{"formula": "ZnInON(110) surface", "sg": "Pmc21, #26", "case": "ZnInON termination above ZnInON, from the bulk band edges", "xc": "HSE06", "EA [eV]": 4.81}
{"formula": "K2NiO2(101) surface", "sg": "I4/mmm, #139", "case": "K termination above O", "xc": "r2SCAN+U", "calculated surface band gap [eV]": 2.63}
{"formula": "Zn4SeS3", "sg": "R3m, #160", "case": "interstitial H atom (H_i), in the growth that favours it most", "xc": "r2SCAN with HSE06 band edges", "energy of defect formation with the Fermi level at the gap centre [eV]": 2.18}
{"formula": "In2CrTiF8(1-11) surface", "sg": "P-1, #2", "case": "half a plane of In2F2 termination above F, F, F, CrTi, F, F, F and In2F2, from the bulk band edges", "xc": "r2SCAN+U+rVV10", "ionization potential [eV]": 5.04}
{"formula": "YBiBr6", "sg": "C2, #5", "xc": "HSE06", "calculated band gap of the monolayer [eV]": 4.61}
{"formula": "NiRh2S4(110) surface", "sg": "Fd-3m, #227", "case": "Rh0.75S1.5 (out of RhS2) termination above NiRhS2", "xc": "r²SCAN", "E_vac − E_F [eV]": 5.25}
{"formula": "Cu2TiS3(40-1) surface", "sg": "C2/m, #12", "case": "CuS termination above S, from the bulk band edges", "xc": "r²SCAN", "ionization potential [eV]": 5.24}
{"formula": "YCrWO6", "sg": "Pna21", "case": "(210) surface, ending in O (out of 7 O) over 3 O, O, YW, Cr, CrW, 6 O (out of 7 O) and O, from the bulk band edges", "xc": "HSE06", "EA [eV]": 3.45}
{"formula": "wurtzite ZnO", "sg": "P63mc", "case": "Li on Zn's site next to interstitial H", "xc": "HSE06", "remark": "a level of Li_Zn(0) may be missing; Li_Zn probably holds its hole too weakly here", "pairing energy for p-type limit, E_F = E_v (energy released on pairing) [eV]": 1.02, "pairing energy for neutral pair from neutral constituents (energy released on pairing) [eV]": 3.55}
{"formula": "Mg2ZnS3", "sg": "Cc, #9", "case": "Li substitutional on Zn (Li_Zn), in the growth that favours it most", "xc": "r2SCAN with HSE06 band edges", "remark": "further charges may be stable", "energy of formation for net charge +1 with the electron chemical potential at the VBM [eV]": 1.20, "energy of formation for net charge 0 with the electron chemical potential at the VBM [eV]": 1.16, "energy of formation for net charge -1 with the electron chemical potential at the VBM [eV]": 2.17}
{"formula": "CuB2S4O16", "sg": "P-1", "case": "neutral B vacancy, B-rich", "xc": "r²SCAN", "E_form [eV]": 9.51}
{"formula": "diamond-cubic Ge", "case": "Bi–In complex (Bi_Ge–In_Ge)", "xc": "r²SCAN", "minimum energy found with respect to the nearest pair for charge 0 and defect–defect distance 4.01 Å [eV]": 0.18, "minimum energy found with respect to the nearest pair for charge 0 and defect–defect distance 4.71 Å [eV]": 0.17, "minimum energy found with respect to the nearest pair for charge 0 and defect–defect distance 5.68 Å [eV]": 0.23}
{"formula": "PbSn3Te4(010) surface", "sg": "Cmmm, #65", "case": "Sn2Te2 termination above PbSnTe2, from the bulk band edges", "xc": "r2SCAN+rVV10", "ionization potential [eV]": 3.97}
{"formula": "orthorhombic Sb2Se3", "sg": "Pnma", "case": "Sn on Sb's site, site 4c at 0.36 0.25 0.96, in the growth that favours it most", "xc": "r2SCAN+rVV10 with HSE06 band edges", "remark": "further charges may be stable", "energy of formation for net charge +1 with the electron chemical potential at the VBM [eV]": 0.04, "energy of formation for net charge 0 with the electron chemical potential at the VBM [eV]": 0.56, "energy of formation for net charge -1 with the electron chemical potential at the VBM [eV]": 0.95}
{"formula": "La4Si2O7Se3", "sg": "I41/amd, #141", "case": "O-site vacancy (V_O), site 16h at 0 0.03 0.17", "xc": "r2SCAN with HSE06 band edges", "remark": "further charges may be stable", "emission FWHM at 300 K for hole capture in charge state +1 [eV]": 0.45}
{"formula": "BeCN2(110) surface", "sg": "I-42d, #122", "case": "N termination above BeC", "xc": "r²SCAN", "surface energy per unit area [J m-2]": 0.32}
{"formula": "CsScMo2O8", "sg": "P-3m1, #164", "case": "interstitial O (O_i), in the growth that favours it most", "xc": "r2SCAN with HSE06 band edges", "energy of defect formation with the Fermi level at the gap centre [eV]": 2.31}
{"formula": "NbV0.75P0.25O5", "sg": "Pnma", "case": "random alloy", "xc": "r²SCAN", "cell volume per atom [Å3/atom]": 15.6}
{"formula": "Ba3Si4", "sg": "P42/mnm", "case": "(100) surface, ending in Si over 3 Si, Ba and 4 Ba", "xc": "r²SCAN", "surface energy per unit area [J m-2]": 0.68}
{"formula": "RbLiF2(010) surface", "sg": "C2/c, #15", "case": "2 Rb termination above F, from the bulk band edges", "xc": "HSE06", "ionization potential [eV]": 7.51}
{"formula": "Bi2Mo3O12", "sg": "P21/c, #14", "case": "interstitial Bi (Bi_i)", "xc": "r2SCAN with HSE06 band edges", "remark": "further charges may be stable", "zero-phonon line (ZPL) for hole capture at q = +2 [eV]": 2.70, "lattice relaxation energy for hole capture by the +2 charge state [eV]": 0.84, "mean phonon energy ħω for hole capture at q = +2 [meV]": 77, "S (Huang–Rhys, lower bound) for h⁺ capture at q = +2": 11.0, "classical hole capture barrier (q = +2) [eV]": 1.03, "emission peak energy for radiative hole capture in charge state +2 [eV]": 1.86}
{"formula": "AcCl3", "sg": "P63/m, #176", "case": "interstitial Cl (Cl_i), in the growth that favours it most", "xc": "r2SCAN+rVV10 with HSE06 band edges", "remark": "further charges may be stable", "energy of formation for net charge +1 with the electron chemical potential at the VBM [eV]": 0.54, "energy of formation for net charge 0 with the electron chemical potential at the VBM [eV]": 2.42, "energy of formation for net charge -1 with the electron chemical potential at the VBM [eV]": 5.58}
{"formula": "Y2ZnS4", "sg": "Pnma, #62", "case": "Y and Zn on each other's sites, charge: 0", "xc": "r²SCAN", "remark": "ends as another defect, in which an exchanged atom lies far from the site that it was given", "swap energy ΔE_swap for two nearby atoms [eV]": 1.73}
{"formula": "Ba3ZnNb2O9", "sg": "P-3m1", "case": "N on O's site, site 6i at 0.17 0.83 0.68", "xc": "DD-RSH-CAM", "remark": "further charges may be stable", "charge-state transition level (3+/2+) referenced to the VBM [eV]": 2.03, "charge-state transition level (3+/2+) under the CBM [eV]": 3.34, "charge-state transition level (2+/-) referenced to the VBM [eV]": 2.55, "charge-state transition level (2+/-) under the CBM [eV]": 2.82}